DFT results

In experiments on Ag3CuS2 (jalpaite, I41/amd), the band gap is 1.05 eV (298 K, direct).
Task: estimate the HSE12s result for Ag3CuS2 (space group I41/a).
Answer: calculated direct band gap 2.054 eV

Task: estimate the DFT-HSE06 result for CdHg3Zn3Te7 (space group R3m) (-1.2% equibiaxial strain in (0001)).
Answer: calculated direct band gap 0.751 eV

Task: estimate the B3LYP result for Cd2HgS2Te (space group Cm).
Answer: calculated direct band gap 1.156 eV

Q: What does ωB97X give for Sr2Ti3O8 (space group C2/m)?
A: The calculated direct band gap is 9.672 eV and the optical transition energy (median) is 14.11 eV.

Q: What does r²SCANh give for C6H6In2F2Se4 (space group P-1) (at p = 1 GPa)?
A: The calculated direct band gap is 3.812 eV.

Q: What does DFT-HSE06 give for Pb5ZnSTe5 (space group P3m1)?
A: The calculated direct band gap is 1.459 eV and the directionally averaged hole effective mass (harmonic mean) is 0.926 m_e.

Task: estimate the DD-r²SCANH result for BaBi2HfO6 (space group R3) (shear strain of +2.25% between the [0001] and [1-100] directions).
Answer: calculated direct band gap 4.647 eV

Q: What does rVV10 give for C20H16 (space group P-1) (at p = 1.5 GPa) (remark: doubtful: the cell isn't fully relaxed)?
A: The calculated direct band gap is 2.673 eV.

Task: estimate the DFT-HSE06 result for ytterbium oxysulfide (space group P-3m1) (at p = 3 GPa) (remark: 4f levels left out).
Answer: calculated direct band gap 4.304 eV and directionally averaged hole effective mass (harmonic mean) 0.814 m_e

Q: What does DFT-PBEsol give for Sr4O2TeSe (space group Amm2)?
A: The calculated direct band gap is 1.476 eV.

Task: estimate the DFT-HSE06 result for Ca2PtO4 (space group Cmmm) (at p = 12 GPa).
Answer: calculated direct band gap 3.480 eV

Q: What does DFT-HSE06 give for HgScAlSe2Te2 (space group C2)?
A: The calculated direct band gap is 1.978 eV and the directionally averaged hole effective mass (harmonic mean) is 1.018 m_e.

Task: estimate the HSEsol result for MgCu2In2S5 (space group P1).
Answer: calculated direct band gap 1.060 eV

Q: What does DFT-HSE06 give for In3Ga3P2As4 (space group P3m1)?
A: The calculated direct band gap is 0.845 eV.

Task: estimate the DFT (LDA) result for ordered Ga0.25Al0.75P (space group P-43m).
Answer: calculated direct band gap 1.478 eV

Task: estimate the DFT-HSE06 result for Mg5OSe4 (space group Immm).
Answer: calculated direct band gap 2.312 eV and directionally averaged hole effective mass (harmonic mean) 0.464 m_e